{"formula": "KLaHf2O6", "sg": "No. 38", "xc": "DFT-PBE", "mass per unit volume [g cm⁻³]": 7.430, "average nearest-neighbour interatomic distance [Å]": 2.192, "cell parameter a [Å]": 8.299, "b-axis lattice constant [Å]": 5.811, "c [Å]": 5.848, "⟨dNN⟩ (Hf site, 6-fold coordination) [Å]": 2.079}
{"formula": "Mo", "xc": "DFT-PBEsol", "mass per unit volume [g cm⁻³]": 10.41, "average nearest-neighbour interatomic distance [Å]": 2.709, "cell parameter a [Å]": 3.128, "⟨dNN⟩ (Mo site, 8-fold coordination) [Å]": 2.709, "experiment": "density = 10220 kg/m³ (>99% pure), a = 3.14 Å (bcc, 293 K)"}
{"formula": "SnGeS2", "sg": "No. 129", "xc": "rev-vdW-DF2", "mass per unit volume [g cm⁻³]": 4.509, "average nearest-neighbour interatomic distance [Å]": 2.651, "cell parameter a [Å]": 4.758, "c [Å]": 8.310, "⟨dNN⟩ (S site, 4-fold coordination) [Å]": 2.651}
{"formula": "PbPN3", "sg": "No. 38", "xc": "DFT-PBEsol", "mass per unit volume [g cm⁻³]": 6.301, "average nearest-neighbour interatomic distance [Å]": 1.749, "cell parameter a [Å]": 3.089, "b-axis lattice constant [Å]": 5.663, "c [Å]": 8.443, "⟨dNN⟩ (Pb site, 5-fold coordination) [Å]": 2.170}